Relaxed structures from a DFT study of H at the coincidence interface of Mo(110) with two sheets of graphene

They can include metastable forms and reference structures, such as a clean host or a free molecule. Learned potentials proposed many of the starting structures, and made any amorphous part.

A periodic cell (C88HMo96), relaxed in r2SCAN+rVV10 with the first 60 atoms held:
185
Lattice="1.8149 10.2666 0 -9.9819 5.1333 0 1.5356 -0.8638 19.158" pbc="T T T"
C -5.473 10.73 13.515
C -4.086 11.024 13.556
C -4.894 8.398 13.664
C -3.52 8.694 13.7
C -5.863 9.403 13.68
C -3.122 10.023 13.72
C -6.438 11.729 13.681
C -6.036 13.057 13.738
C -4.665 13.352 13.743
C -3.699 12.345 13.768
C -5.284 7.086 13.942
C -6.088 4.4 14.004
C 2.191 6.304 14.019
C -2.564 7.698 13.98
C -7.204 9.109 14.049
C -6.99 14.052 14.034
C -4.173 2.376 14.132
C -4.732 4.732 14.127
C -8.411 5.111 14.133
C -7.046 5.419 14.098
C -4.325 6.07 14.054
C -2.96 6.374 14.087
C -6.639 6.76 14.107
C -1.772 10.313 14.091
C 1.794 4.966 14.169
C 1.209 7.289 14.19
C -7.604 7.77 14.231
C -1.184 7.99 14.183
C 1.611 8.627 14.218
C -0.783 9.33 14.216
C 0.599 0.989 14.321
C -1.795 1.696 14.327
C 0.995 2.318 14.279
C -3.769 3.719 14.279
C -2.386 4.034 14.284
C 0.403 4.657 14.289
C -1.989 5.363 14.285
C -0.193 6.996 14.263
C 0.618 9.624 14.3
C -1.373 11.651 14.26
C -0.797 0.695 14.408
C -1.396 3.029 14.396
C 0.005 3.324 14.389
C -0.593 5.658 14.356
Mo -6.158 7.075 16.447
Mo 1.085 1.962 16.542
Mo -7.962 4.524 16.469
Mo -5.227 4.489 16.457
Mo -2.489 4.467 16.54
Mo -3.43 7.044 16.461
Mo 2.043 7.047 16.482
Mo -0.707 7.073 16.534
Mo -7.042 9.609 16.457
Mo -4.327 9.641 16.536
Mo -1.64 9.649 16.503
Mo 1.114 9.608 16.546
Mo -5.235 12.199 16.531
Mo -2.529 12.222 16.48
Mo -1.604 1.899 16.568
Mo 0.206 4.518 16.552
Mo -3.156 2.799 1.742
Mo -0.42 2.793 1.739
Mo -9.5 5.36 1.73
Mo -6.79 5.368 1.731
Mo -4.069 5.369 1.733
Mo -1.33 5.363 1.746
Mo -7.688 7.928 1.728
Mo -4.975 7.935 1.723
Mo -2.24 7.926 1.743
Mo 0.48 7.935 1.741
Mo -8.595 10.501 1.734
Mo -5.884 10.498 1.725
Mo -3.156 10.493 1.742
Mo -0.433 10.501 1.743
Mo -6.784 13.064 1.726
Mo -4.069 13.064 1.738
Mo -6.793 9.213 3.95
Mo -4.069 9.213 3.944
Mo -4.98 11.786 3.949
Mo -1.337 1.515 3.963
Mo -7.705 4.089 3.96
Mo -4.966 4.078 3.951
Mo -2.245 4.086 3.963
Mo 0.475 4.084 3.964
Mo -5.882 6.645 3.951
Mo -3.157 6.648 3.956
Mo -0.433 6.648 3.968
Mo -8.607 6.651 3.965
Mo -1.335 9.211 3.967
Mo 1.381 9.219 3.961
Mo -7.702 11.789 3.958
Mo -2.243 11.781 3.96
Mo -5.904 10.488 6.149
Mo -3.158 10.5 6.137
Mo -4.072 13.068 6.144
Mo 0.479 0.241 6.217
Mo -3.142 2.814 6.189
Mo -0.443 2.82 6.206
Mo -6.772 5.355 6.16
Mo -4.061 5.365 6.184
Mo -1.357 5.378 6.207
Mo 1.35 5.375 6.18
Mo -7.708 7.916 6.179
Mo -4.985 7.917 6.164
Mo -2.251 7.928 6.174
Mo 0.461 7.939 6.224
Mo -0.422 10.506 6.194
Mo -6.796 13.079 6.186
Mo -4.986 4.081 8.325
Mo 0.476 4.143 8.328
Mo -8.575 6.637 8.289
Mo -5.913 6.65 8.341
Mo -6.815 9.227 8.337
Mo -4.079 9.174 8.293
Mo -1.384 9.27 8.332
Mo -4.965 11.745 8.283
Mo -7.685 11.775 8.347
Mo -2.279 11.805 8.321
Mo -1.392 1.486 8.413
Mo -7.702 4.077 8.386
Mo -2.274 4.087 8.388
Mo -3.159 6.62 8.372
Mo -0.421 6.701 8.411
Mo 1.386 9.237 8.418
H 0.046 2.481 9.162
C -4.043 10.266 10.44
C -5.053 2.629 10.472
C -3.45 7.93 10.523
C -4.448 8.936 10.517
C -2.641 10.562 10.469
C -6.434 10.95 10.464
C -5.041 11.271 10.503
C -4.641 12.597 10.507
C -4.657 3.967 10.607
C -5.656 4.961 10.619
C -5.257 6.301 10.644
C -3.852 6.595 10.626
C -2.061 8.223 10.622
C -5.846 8.622 10.577
C -6.842 9.607 10.65
C -1.659 9.554 10.621
C -2.24 11.895 10.587
C -7.407 11.959 10.605
C -7.002 13.308 10.627
C -5.625 13.609 10.635
C -7.052 4.67 10.743
C -6.25 7.286 10.74
C -0.287 9.877 10.708
C -2.676 1.939 10.797
C -3.265 4.261 10.8
C -2.872 5.6 10.84
C 1.214 6.491 10.765
C -1.102 7.206 10.836
C 0.259 7.515 10.787
C 0.67 8.856 10.755
C 2.028 9.19 10.846
C -1.697 0.944 10.911
C -2.293 3.271 11.014
C -8.187 9.308 11.038
C 0.826 5.177 11.076
C -8.006 5.664 11.077
C -1.508 5.892 11.057
C -7.607 6.992 11.097
C 0.61 0.225 11.18
C -0.355 1.229 11.288
C 1.42 2.859 11.323
C -0.942 3.562 11.348
C -0.544 4.895 11.269
C 0.037 2.558 11.459
Mo -6.167 3.214 18.646
Mo -7.053 5.778 18.641
Mo -4.337 5.791 18.636
Mo -5.228 8.355 18.64
Mo 0.208 0.648 18.708
Mo -3.452 3.212 18.679
Mo -0.703 3.216 18.719
Mo 2.043 3.225 18.673
Mo -1.613 5.783 18.698
Mo 1.13 5.794 18.674
Mo -2.517 8.338 18.671
Mo 0.201 8.347 18.681
Mo 2.919 8.356 18.672
Mo -6.148 10.931 18.653
Mo -3.439 10.902 18.661
Mo -0.727 10.904 18.687

A periodic cell (C88HMo96), relaxed in r2SCAN+rVV10 with the first 60 atoms held:
185
Lattice="1.8149 10.2666 0 -9.9819 5.1333 0 1.5356 -0.8638 19.158" pbc="T T T"
C -5.473 10.73 13.515
C -4.086 11.024 13.556
C -4.894 8.398 13.664
C -3.52 8.694 13.7
C -5.863 9.403 13.68
C -3.122 10.023 13.72
C -6.438 11.729 13.681
C -6.036 13.057 13.738
C -4.665 13.352 13.743
C -3.699 12.345 13.768
C -5.284 7.086 13.942
C -6.088 4.4 14.004
C 2.191 6.304 14.019
C -2.564 7.698 13.98
C -7.204 9.109 14.049
C -6.99 14.052 14.034
C -4.173 2.376 14.132
C -4.732 4.732 14.127
C -8.411 5.111 14.133
C -7.046 5.419 14.098
C -4.325 6.07 14.054
C -2.96 6.374 14.087
C -6.639 6.76 14.107
C -1.772 10.313 14.091
C 1.794 4.966 14.169
C 1.209 7.289 14.19
C -7.604 7.77 14.231
C -1.184 7.99 14.183
C 1.611 8.627 14.218
C -0.783 9.33 14.216
C 0.599 0.989 14.321
C -1.795 1.696 14.327
C 0.995 2.318 14.279
C -3.769 3.719 14.279
C -2.386 4.034 14.284
C 0.403 4.657 14.289
C -1.989 5.363 14.285
C -0.193 6.996 14.263
C 0.618 9.624 14.3
C -1.373 11.651 14.26
C -0.797 0.695 14.408
C -1.396 3.029 14.396
C 0.005 3.324 14.389
C -0.593 5.658 14.356
Mo -6.158 7.075 16.447
Mo 1.085 1.962 16.542
Mo -7.962 4.524 16.469
Mo -5.227 4.489 16.457
Mo -2.489 4.467 16.54
Mo -3.43 7.044 16.461
Mo 2.043 7.047 16.482
Mo -0.707 7.073 16.534
Mo -7.042 9.609 16.457
Mo -4.327 9.641 16.536
Mo -1.64 9.649 16.503
Mo 1.114 9.608 16.546
Mo -5.235 12.199 16.531
Mo -2.529 12.222 16.48
Mo -1.604 1.899 16.568
Mo 0.206 4.518 16.552
Mo -3.149 2.806 1.747
Mo -0.416 2.802 1.735
Mo -9.495 5.367 1.73
Mo -6.782 5.376 1.723
Mo -4.059 5.377 1.735
Mo -1.322 5.371 1.743
Mo -7.683 7.936 1.726
Mo -4.965 7.941 1.73
Mo -2.231 7.932 1.741
Mo 0.49 7.937 1.737
Mo -8.585 10.503 1.732
Mo -5.872 10.501 1.725
Mo -3.144 10.499 1.736
Mo -0.423 10.505 1.744
Mo -6.774 13.07 1.728
Mo -4.059 13.071 1.732
Mo -7.685 4.092 3.95
Mo -5.873 6.659 3.948
Mo -4.047 9.222 3.949
Mo -4.954 11.787 3.944
Mo -1.326 1.528 3.962
Mo -4.964 4.096 3.953
Mo -2.236 4.091 3.962
Mo 0.481 4.097 3.963
Mo -8.593 6.659 3.953
Mo -3.138 6.653 3.961
Mo -0.416 6.657 3.968
Mo -6.78 9.227 3.953
Mo -1.323 9.222 3.962
Mo 1.392 9.225 3.96
Mo -7.687 11.794 3.956
Mo -2.235 11.795 3.961
Mo -4.961 7.944 6.138
Mo -5.874 10.508 6.138
Mo 0.484 0.23 6.186
Mo -3.149 2.832 6.192
Mo -0.439 2.822 6.191
Mo -6.787 5.37 6.17
Mo -4.054 5.382 6.165
Mo -1.338 5.382 6.226
Mo 1.385 5.383 6.2
Mo -7.709 7.932 6.169
Mo -2.221 7.948 6.187
Mo 0.499 7.944 6.21
Mo -3.121 10.528 6.17
Mo -0.417 10.529 6.189
Mo -6.756 13.065 6.152
Mo -4.041 13.085 6.168
Mo -1.325 1.578 8.302
Mo -7.698 4.11 8.344
Mo -4.951 4.083 8.348
Mo -5.877 6.638 8.306
Mo -3.174 6.707 8.339
Mo -6.76 9.195 8.302
Mo 1.439 9.212 8.285
Mo -4.07 9.266 8.3
Mo -4.961 11.815 8.296
Mo -2.23 4.132 8.386
Mo 0.497 4.096 8.388
Mo -8.611 6.686 8.38
Mo -0.414 6.678 8.421
Mo -1.366 9.201 8.393
Mo -7.676 11.787 8.382
Mo -2.237 11.802 8.369
H 0.086 10.19 9.137
C -4.984 10.458 10.418
C -5.192 5.495 10.527
C -5.789 7.831 10.452
C -4.385 8.125 10.463
C -6.784 8.835 10.546
C -3.985 9.457 10.533
C -6.386 10.165 10.492
C -4.587 11.798 10.528
C -7.002 3.868 10.619
C -5.595 4.157 10.601
C -3.798 5.787 10.629
C -6.191 6.498 10.553
C -3.4 7.117 10.61
C -8.175 8.516 10.585
C -2.592 9.77 10.636
C -7.367 11.176 10.646
C -5.589 12.795 10.553
C -4.607 3.164 10.749
C 0.835 4.388 10.72
C 1.241 5.734 10.687
C -7.587 6.191 10.671
C -2.022 7.433 10.655
C -3.187 12.092 10.665
C -6.982 12.507 10.71
C -7.99 4.853 10.784
C -1.069 6.414 10.793
C -8.578 7.176 10.785
C -1.612 8.775 10.796
C -2.202 11.107 10.838
C -2.838 4.776 10.882
C -1.475 5.081 10.912
C 0.289 6.752 10.869
C -3.243 3.456 11.02
C -0.515 4.066 10.97
C 2.049 8.367 11.053
C 2.45 9.691 11.121
C 0.065 1.748 11.188
C -0.903 2.755 11.249
C 0.683 8.061 11.157
C -0.284 9.065 11.221
C -0.865 11.393 11.246
C -2.284 2.46 11.276
C -0.322 0.421 11.371
C 0.104 10.388 11.414
Mo -6.163 3.219 18.646
Mo -7.05 5.783 18.64
Mo -4.333 5.793 18.637
Mo -5.224 8.356 18.639
Mo 0.21 0.651 18.707
Mo -3.447 3.215 18.677
Mo -0.7 3.222 18.718
Mo 2.046 3.227 18.672
Mo -1.61 5.788 18.699
Mo 1.135 5.795 18.674
Mo -2.513 8.34 18.669
Mo 0.205 8.348 18.681
Mo 2.924 8.358 18.672
Mo -6.143 10.933 18.65
Mo -3.435 10.906 18.661
Mo -0.724 10.906 18.686

A periodic cell (C88HMo96), relaxed in r2SCAN+rVV10 with the first 60 atoms held:
185
Lattice="1.8149 10.2666 0 -9.9819 5.1333 0 1.5356 -0.8638 19.158" pbc="T T T"
C -5.473 10.73 13.515
C -4.086 11.024 13.556
C -4.894 8.398 13.664
C -3.52 8.694 13.7
C -5.863 9.403 13.68
C -3.122 10.023 13.72
C -6.438 11.729 13.681
C -6.036 13.057 13.738
C -4.665 13.352 13.743
C -3.699 12.345 13.768
C -5.284 7.086 13.942
C -6.088 4.4 14.004
C 2.191 6.304 14.019
C -2.564 7.698 13.98
C -7.204 9.109 14.049
C -6.99 14.052 14.034
C -4.173 2.376 14.132
C -4.732 4.732 14.127
C -8.411 5.111 14.133
C -7.046 5.419 14.098
C -4.325 6.07 14.054
C -2.96 6.374 14.087
C -6.639 6.76 14.107
C -1.772 10.313 14.091
C 1.794 4.966 14.169
C 1.209 7.289 14.19
C -7.604 7.77 14.231
C -1.184 7.99 14.183
C 1.611 8.627 14.218
C -0.783 9.33 14.216
C 0.599 0.989 14.321
C -1.795 1.696 14.327
C 0.995 2.318 14.279
C -3.769 3.719 14.279
C -2.386 4.034 14.284
C 0.403 4.657 14.289
C -1.989 5.363 14.285
C -0.193 6.996 14.263
C 0.618 9.624 14.3
C -1.373 11.651 14.26
C -0.797 0.695 14.408
C -1.396 3.029 14.396
C 0.005 3.324 14.389
C -0.593 5.658 14.356
Mo -6.158 7.075 16.447
Mo 1.085 1.962 16.542
Mo -7.962 4.524 16.469
Mo -5.227 4.489 16.457
Mo -2.489 4.467 16.54
Mo -3.43 7.044 16.461
Mo 2.043 7.047 16.482
Mo -0.707 7.073 16.534
Mo -7.042 9.609 16.457
Mo -4.327 9.641 16.536
Mo -1.64 9.649 16.503
Mo 1.114 9.608 16.546
Mo -5.235 12.199 16.531
Mo -2.529 12.222 16.48
Mo -1.604 1.899 16.568
Mo 0.206 4.518 16.552
Mo -3.137 2.8 1.743
Mo -0.405 2.795 1.736
Mo -9.484 5.361 1.73
Mo -6.769 5.37 1.724
Mo -4.048 5.371 1.737
Mo -1.313 5.365 1.74
Mo -7.67 7.931 1.721
Mo -4.955 7.938 1.729
Mo -2.225 7.929 1.741
Mo 0.496 7.934 1.737
Mo -8.577 10.5 1.73
Mo -5.861 10.5 1.725
Mo -3.136 10.495 1.739
Mo -0.415 10.498 1.74
Mo -6.765 13.066 1.726
Mo -4.048 13.067 1.732
Mo -6.766 9.217 3.947
Mo -4.944 11.786 3.947
Mo -1.312 1.518 3.961
Mo -7.665 4.088 3.951
Mo -4.945 4.09 3.952
Mo -2.217 4.086 3.962
Mo 0.501 4.083 3.954
Mo -8.57 6.647 3.95
Mo -3.126 6.65 3.957
Mo -5.855 6.657 3.954
Mo -0.407 6.654 3.962
Mo -4.035 9.216 3.953
Mo -1.31 9.216 3.964
Mo 1.406 9.223 3.957
Mo -7.674 11.789 3.952
Mo -2.216 11.786 3.955
Mo -5.853 10.507 6.13
Mo -6.763 13.076 6.145
Mo 0.511 0.227 6.182
Mo -3.113 2.817 6.182
Mo -0.384 2.774 6.178
Mo -6.754 5.377 6.181
Mo -4.047 5.387 6.183
Mo -1.323 5.364 6.193
Mo 1.389 5.359 6.17
Mo -7.678 7.923 6.176
Mo -4.946 7.934 6.156
Mo -2.222 7.941 6.202
Mo 0.497 7.941 6.206
Mo -3.106 10.515 6.17
Mo -0.384 10.508 6.204
Mo -4.017 13.089 6.157
Mo -1.318 1.521 8.326
Mo -7.659 4.121 8.327
Mo -2.162 4.051 8.254
Mo -5.861 6.66 8.347
Mo -6.761 9.198 8.303
Mo -4.067 9.272 8.308
Mo -7.64 11.756 8.308
Mo -4.949 11.844 8.282
Mo -4.936 4.06 8.374
Mo 0.485 4.107 8.389
Mo -0.383 6.639 8.391
Mo -8.601 6.67 8.378
Mo -3.101 6.735 8.371
Mo -1.321 9.231 8.387
Mo 1.405 9.184 8.385
Mo -2.208 11.778 8.376
H -3.495 5.029 9.102
C -6.615 10.382 10.434
C -5.208 10.673 10.416
C -5.807 13.012 10.446
C -6.019 8.045 10.515
C -7.018 9.049 10.548
C -4.221 9.664 10.54
C -2.839 9.986 10.531
C -4.808 12.009 10.509
C -7.207 12.716 10.52
C -7.222 4.083 10.58
C 0.986 5.932 10.6
C -6.416 6.708 10.635
C -4.62 8.332 10.575
C -7.607 11.386 10.553
C -3.416 12.33 10.601
C 1.57 3.608 10.69
C -5.828 4.383 10.748
C -8.222 5.078 10.657
C -7.823 6.418 10.684
C 0.014 6.939 10.719
C 0.428 8.282 10.71
C 1.798 8.592 10.708
C -1.884 8.965 10.679
C -2.433 11.332 10.697
C 1.175 2.271 10.85
C 0.58 4.596 10.8
C -3.66 7.32 10.838
C -2.299 7.627 10.816
C -0.528 9.306 10.8
C 2.192 9.918 10.825
C -4.841 3.396 10.859
C -5.435 5.72 10.857
C -1.34 6.614 10.941
C -0.58 0.648 11.118
C -4.073 6.015 11.114
C -0.134 10.62 11.087
C -1.098 11.631 11.079
C -0.178 1.977 11.184
C -0.76 4.307 11.207
C -3.505 3.686 11.28
C -1.73 5.314 11.274
C -2.533 2.681 11.354
C -1.145 2.978 11.371
C -3.114 5.021 11.359
Mo -6.16 3.217 18.645
Mo -7.045 5.78 18.638
Mo -4.327 5.792 18.635
Mo -5.219 8.354 18.638
Mo -6.139 10.931 18.65
Mo 0.218 0.649 18.706
Mo -3.443 3.212 18.678
Mo -0.695 3.218 18.719
Mo 2.053 3.226 18.67
Mo -1.605 5.785 18.699
Mo 1.137 5.793 18.674
Mo -2.507 8.341 18.669
Mo 0.209 8.346 18.681
Mo 2.927 8.355 18.669
Mo -3.429 10.904 18.661
Mo -0.718 10.905 18.687

A periodic cell (C88HMo95), relaxed in r2SCAN+rVV10 with the first 60 atoms held:
184
Lattice="1.8149 10.2666 0 -9.9819 5.1333 0 1.5356 -0.8638 19.158" pbc="T T T"
C -5.473 10.73 13.515
C -4.086 11.024 13.556
C -4.894 8.398 13.664
C -3.52 8.694 13.7
C -5.863 9.403 13.68
C -3.122 10.023 13.72
C -6.438 11.729 13.681
C -6.036 13.057 13.738
C -4.665 13.352 13.743
C -3.699 12.345 13.768
C -5.284 7.086 13.942
C -6.088 4.4 14.004
C 2.191 6.304 14.019
C -2.564 7.698 13.98
C -7.204 9.109 14.049
C -6.99 14.052 14.034
C -4.173 2.376 14.132
C -4.732 4.732 14.127
C -8.411 5.111 14.133
C -7.046 5.419 14.098
C -4.325 6.07 14.054
C -2.96 6.374 14.087
C -6.639 6.76 14.107
C -1.772 10.313 14.091
C 1.794 4.966 14.169
C 1.209 7.289 14.19
C -7.604 7.77 14.231
C -1.184 7.99 14.183
C 1.611 8.627 14.218
C -0.783 9.33 14.216
C 0.599 0.989 14.321
C -1.795 1.696 14.327
C 0.995 2.318 14.279
C -3.769 3.719 14.279
C -2.386 4.034 14.284
C 0.403 4.657 14.289
C -1.989 5.363 14.285
C -0.193 6.996 14.263
C 0.618 9.624 14.3
C -1.373 11.651 14.26
C -0.797 0.695 14.408
C -1.396 3.029 14.396
C 0.005 3.324 14.389
C -0.593 5.658 14.356
Mo -6.158 7.075 16.447
Mo 1.085 1.962 16.542
Mo -7.962 4.524 16.469
Mo -5.227 4.489 16.457
Mo -2.489 4.467 16.54
Mo -3.43 7.044 16.461
Mo 2.043 7.047 16.482
Mo -0.707 7.073 16.534
Mo -7.042 9.609 16.457
Mo -4.327 9.641 16.536
Mo -1.64 9.649 16.503
Mo 1.114 9.608 16.546
Mo -5.235 12.199 16.531
Mo -2.529 12.222 16.48
Mo -1.604 1.899 16.568
Mo 0.206 4.518 16.552
Mo -0.413 2.8 1.748
Mo -9.492 5.367 1.742
Mo -6.782 5.37 1.739
Mo -4.056 5.371 1.744
Mo -7.678 7.93 1.739
Mo -4.969 7.934 1.735
Mo 0.488 7.938 1.744
Mo -8.591 10.504 1.748
Mo -5.876 10.504 1.734
Mo -3.148 10.492 1.744
Mo -6.776 13.07 1.737
Mo -3.144 2.801 1.76
Mo -1.323 5.363 1.757
Mo -2.225 7.923 1.758
Mo -0.43 10.506 1.754
Mo -4.054 13.065 1.752
Mo -1.315 1.524 3.98
Mo -7.684 4.094 3.963
Mo -4.96 4.088 3.966
Mo -2.23 4.089 3.986
Mo 0.494 4.085 3.979
Mo -5.863 6.645 3.97
Mo -0.424 6.639 4
Mo -8.594 6.66 3.981
Mo -3.145 6.653 3.966
Mo -6.778 9.22 3.96
Mo -4.049 9.22 3.952
Mo -1.324 9.216 3.979
Mo 1.385 9.225 3.972
Mo -7.692 11.794 3.973
Mo -4.958 11.788 3.96
Mo -2.223 11.793 3.991
Mo 0.512 0.243 6.209
Mo -3.146 2.821 6.205
Mo -0.429 2.821 6.239
Mo -6.766 5.368 6.189
Mo -4.006 5.358 6.212
Mo -1.313 5.38 6.235
Mo 1.364 5.376 6.211
Mo -7.695 7.928 6.194
Mo -4.955 7.923 6.168
Mo -2.218 7.936 6.193
Mo 0.486 7.976 6.228
Mo -5.88 10.498 6.151
Mo -3.143 10.492 6.167
Mo -0.417 10.524 6.224
Mo -6.771 13.088 6.175
Mo -4.048 13.072 6.176
Mo -1.297 1.499 8.296
H -2.902 2.93 8.258
Mo -4.934 4.044 8.344
Mo -5.858 6.614 8.321
Mo -6.801 9.243 8.274
Mo -4.047 9.151 8.304
Mo -4.965 11.734 8.319
Mo -7.657 11.863 8.317
Mo -7.67 4.109 8.374
Mo -3.153 6.576 8.379
Mo -8.582 6.709 8.433
Mo -0.362 6.753 8.432
Mo -1.366 9.259 8.383
Mo 1.409 9.311 8.372
Mo -2.277 11.749 8.366
Mo 0.559 4.113 8.47
C -4.21 10.369 10.44
C -1.716 5.98 10.526
C -4.058 6.694 10.543
C -3.636 8.033 10.5
C -6.017 8.726 10.526
C -4.623 9.032 10.509
C -6.598 11.059 10.46
C -5.211 11.369 10.526
C -4.821 12.695 10.525
C -5.238 2.721 10.553
C -4.857 4.059 10.643
C -5.847 5.06 10.556
C 0.618 5.266 10.648
C -3.088 5.68 10.608
C -5.452 6.4 10.604
C 1.022 6.614 10.563
C -6.439 7.386 10.591
C -7 9.712 10.551
C -7.579 12.058 10.566
C -7.197 13.414 10.601
C -5.811 13.703 10.628
C -3.478 4.348 10.74
C 1.593 4.269 10.677
C -7.239 4.76 10.666
C -0.747 4.945 10.695
C -1.3 7.313 10.685
C -2.262 8.338 10.689
C -2.825 10.667 10.651
C -7.824 7.082 10.78
C 0.059 7.618 10.769
C -1.861 9.654 10.834
C -2.437 11.989 10.767
C 1.172 2.948 10.86
C -8.223 5.76 10.874
C 1.82 9.268 10.92
C -2.524 3.364 11.039
C -1.151 3.66 11.038
C 0.457 8.951 10.955
C 0.405 0.324 11.12
C -2.906 2.033 11.08
C -0.509 9.959 11.087
C -1.94 1.02 11.239
C -0.177 2.66 11.185
C -0.562 1.329 11.296
Mo -7.051 5.779 18.645
Mo -4.331 5.794 18.641
Mo -5.227 8.354 18.645
Mo 0.211 0.65 18.713
Mo -6.161 3.218 18.654
Mo -3.446 3.214 18.685
Mo -0.699 3.219 18.724
Mo 2.047 3.226 18.677
Mo -1.61 5.785 18.703
Mo 1.133 5.793 18.68
Mo -2.511 8.338 18.678
Mo 0.205 8.347 18.681
Mo 2.921 8.357 18.678
Mo -6.143 10.933 18.653
Mo -3.438 10.903 18.665
Mo -0.724 10.908 18.69

A slab (C88HMo96), relaxed in r2SCAN+rVV10 with the first 60 atoms held:
185
Lattice="1.8149 10.2666 0 -9.9819 5.1333 0 0 0 30.06" pbc="T T F"
C -5.473 10.73 9.573
C -4.086 11.024 9.614
C -4.894 8.398 9.722
C -5.863 9.403 9.737
C -6.438 11.729 9.739
C -3.52 8.694 9.757
C -3.122 10.023 9.778
C -3.699 12.345 9.825
C -6.036 13.057 9.795
C -4.665 13.352 9.801
C -5.284 7.086 10
C -2.564 7.698 10.038
C -6.088 4.4 10.061
C -4.325 6.07 10.112
C -2.96 6.374 10.145
C -7.204 9.109 10.107
C -1.772 10.313 10.148
C -7.791 11.437 10.077
C -6.99 14.052 10.092
C -4.173 2.376 10.19
C -4.732 4.732 10.185
C -8.411 5.111 10.191
C -7.046 5.419 10.156
C -6.639 6.76 10.165
C 1.209 7.289 10.248
C -1.184 7.99 10.241
C -8.188 10.099 10.226
C -3.769 3.719 10.337
C -2.386 4.034 10.342
C 0.403 4.657 10.347
C -1.989 5.363 10.343
C -0.193 6.996 10.321
C -8.987 7.451 10.337
C -7.604 7.77 10.289
C -0.783 9.33 10.274
C -1.373 11.651 10.318
C -8.371 13.76 10.276
C -1.795 1.696 10.385
C 0.005 3.324 10.447
C -0.593 5.658 10.414
C -9.383 6.122 10.379
C 0.618 9.624 10.358
C -0.797 0.695 10.466
C -1.396 3.029 10.454
Mo -7.962 4.524 12.526
Mo -5.227 4.489 12.514
Mo -3.43 7.044 12.519
Mo -6.158 7.075 12.505
Mo -7.042 9.609 12.515
Mo -7.939 12.18 12.54
Mo -2.529 12.222 12.537
Mo -1.604 1.899 12.626
Mo -2.489 4.467 12.597
Mo 0.206 4.518 12.61
Mo -8.897 7.095 12.6
Mo -0.707 7.073 12.592
Mo -4.327 9.641 12.594
Mo -1.64 9.649 12.56
Mo 1.114 9.608 12.603
Mo -5.235 12.199 12.588
C -4.343 9.641 6.5
C -5.323 10.649 6.481
C -4.92 11.98 6.525
C -4.745 8.314 6.601
C -1.991 8.943 6.63
C -2.968 9.95 6.55
C -6.697 10.341 6.565
C -7.675 11.348 6.621
C -2.566 11.279 6.634
C -3.547 12.285 6.622
C -7.273 12.678 6.622
C -5.899 12.985 6.605
C -7.314 4.043 6.737
C 0.937 5.908 6.75
C -0.042 6.915 6.75
C -3.766 7.31 6.701
C -2.393 7.615 6.692
C -6.117 8.01 6.699
C 0.359 8.243 6.722
C -7.097 9.016 6.694
C -0.619 9.25 6.716
C -8.249 13.683 6.723
C -4.963 3.341 6.772
C -5.941 4.348 6.791
C -8.29 5.047 6.84
C -5.54 5.677 6.832
C -4.167 5.985 6.827
C -1.416 6.61 6.796
C -6.517 6.685 6.822
C -0.219 10.577 6.815
C -1.2 11.582 6.805
C -7.849 15.009 6.831
C -0.661 0.614 6.909
C -2.615 2.641 6.931
C -3.594 3.648 6.899
C 0.537 4.584 6.873
C -3.191 4.979 6.912
C -1.816 5.285 6.914
C -7.888 6.376 6.894
C -8.866 7.383 6.947
C -8.464 8.712 6.859
C -0.259 1.942 6.989
C -1.24 2.949 7.003
C -0.836 4.279 6.968
Mo -6.164 3.214 14.708
Mo -3.447 3.211 14.74
Mo -7.051 5.778 14.701
Mo -4.334 5.789 14.698
Mo -2.513 8.336 14.733
Mo 0.204 8.344 14.741
Mo -7.936 8.355 14.732
Mo -5.224 8.352 14.702
Mo -8.848 10.924 14.735
Mo -6.144 10.928 14.714
Mo -3.435 10.903 14.725
Mo -0.723 10.903 14.747
Mo -7.06 13.487 14.734
Mo -0.7 3.216 14.781
Mo -9.772 5.779 14.769
Mo -1.611 5.782 14.761
Mo -1.617 1.931 16.973
Mo -7.957 4.494 16.958
Mo -5.246 4.501 16.954
Mo -2.527 4.502 16.963
Mo 0.212 4.496 16.97
Mo -8.861 7.061 16.964
Mo -6.144 7.061 16.954
Mo -3.432 7.068 16.954
Mo -0.698 7.06 16.969
Mo -7.049 9.63 16.961
Mo -4.337 9.631 16.952
Mo -1.615 9.628 16.966
Mo 1.108 9.633 16.972
Mo -7.959 12.2 16.965
Mo -5.24 12.197 16.954
Mo -2.526 12.199 16.963
Mo -6.151 3.218 19.19
Mo -3.43 3.215 19.191
Mo -0.702 3.213 19.194
Mo -9.777 5.781 19.194
Mo -7.055 5.782 19.192
Mo -4.336 5.781 19.188
Mo -1.612 5.78 19.189
Mo -7.96 8.348 19.196
Mo -5.24 8.345 19.19
Mo -2.521 8.348 19.186
Mo 0.204 8.347 19.196
Mo -8.868 10.912 19.198
Mo -6.146 10.914 19.19
Mo -3.429 10.915 19.189
Mo -0.707 10.916 19.198
Mo -7.054 13.48 19.19
Mo -1.613 1.934 21.432
Mo -7.962 4.495 21.428
Mo -5.243 4.497 21.42
Mo -2.523 4.5 21.419
Mo 0.201 4.499 21.433
Mo -8.868 7.063 21.436
Mo -6.144 7.063 21.425
Mo -3.425 7.065 21.424
Mo -0.707 7.068 21.424
Mo -7.05 9.627 21.424
Mo -4.333 9.629 21.421
Mo -1.611 9.635 21.425
Mo 1.114 9.624 21.426
Mo -7.965 12.195 21.427
Mo -5.243 12.194 21.424
Mo -2.523 12.201 21.422
Mo -8.882 10.923 23.547
Mo -6.151 10.895 23.548
Mo -0.713 10.924 23.548
Mo -6.148 3.205 23.561
Mo -3.426 3.215 23.558
Mo -0.725 3.232 23.57
Mo -9.762 5.769 23.58
Mo -7.024 5.756 23.555
Mo -4.324 5.776 23.56
Mo -1.616 5.785 23.558
Mo -7.952 8.332 23.578
Mo -5.244 8.339 23.561
Mo -2.518 8.356 23.551
Mo 0.208 8.358 23.552
Mo -3.434 10.915 23.555
Mo -7.049 13.484 23.559
H -9.411 7.442 24.664
